strontium manganese oxide (Sr5Mn5O13) (P4/m) / HSE06 / theoretical minimum direct energy gap 2.03 eV
potassium silver sulfide (KAgS) (Pnma) / HSE06 / theoretical minimum direct energy gap 3.31 eV / theoretical electronic band gap Eg with SOC included 3.23 eV
PrTbH2Cl4 (P-6m2) / HSE06 (remark: 4f levels left out) / theoretical minimum direct energy gap 5.09 eV
Cr4GeS8 (F-43m) / HSE06 / theoretical minimum direct energy gap 0.86 eV
barium tungsten molybdenum oxide (Ba2WMoO8) (I-4) / r²SCAN / theoretical minimum direct energy gap 4.66 eV / theoretical electronic band gap Eg with SOC included 4.60 eV
thallium tantalum oxide (TlTaO3) (P-31c) / HSE06 / theoretical minimum direct energy gap 4.06 eV / theoretical electronic band gap Eg with SOC included 2.74 eV / theoretical direct band gap with SOC 3.57 eV
potassium indium chloride (KInCl3) (P-3) / HSE06 / theoretical minimum direct energy gap 4.03 eV / theoretical electronic band gap Eg with SOC included 3.95 eV
lithium manganese bromide (Li5MnBr8) (Cmmm) / HSE06 / theoretical minimum direct energy gap 1.22 eV
RbNTeO3F4 (P-1) / HSE06 / theoretical minimum direct energy gap 5.43 eV / theoretical electronic band gap Eg with SOC included 5.39 eV / theoretical direct band gap with SOC 5.41 eV
LiSr2IO6 (Fm-3m) / HSE06 / theoretical minimum direct energy gap 4.49 eV / theoretical electronic band gap Eg with SOC included 4.50 eV / theoretical direct band gap with SOC 4.50 eV
TeS2 (C2) / GW (G0W0@r²SCAN) / theoretical minimum direct energy gap 2.31 eV / VBM quasiparticle weight Z 0.74 / CBM quasiparticle weight Z 0.76 / theoretical electronic band gap Eg with SOC included 1.87 eV / theoretical direct band gap with SOC 2.25 eV
K3Re2NCl10 (I4/mmm) / r²SCAN+rVV10 / theoretical minimum direct energy gap 1.15 eV / theoretical electronic band gap Eg with SOC included 0.97 eV
C20H16Br2Fe2 (P2_1/c) / r²SCAN+rVV10 / theoretical minimum direct energy gap 2.83 eV
cesium actinium protactinium sulfide (Cs2Ac2PaS6) (C2/m) / HSE06 / theoretical minimum direct energy gap 2.17 eV
ordered In0.5Al0.5P (I-42d) / HSE06 / theoretical minimum direct energy gap 2.35 eV / theoretical electronic band gap Eg with SOC included 2.33 eV; vs measured: In0.5Al0.5P (alloy, F-43m): smallest direct gap = 2.61 eV (film, 6e+17 carriers per cm³, p-type cladding layer in laser structure, photoreflectance)
AcBr2F (R3m) / HSE06 / theoretical minimum direct energy gap 5.55 eV / theoretical electronic band gap Eg with SOC included 5.20 eV / theoretical direct band gap with SOC 5.42 eV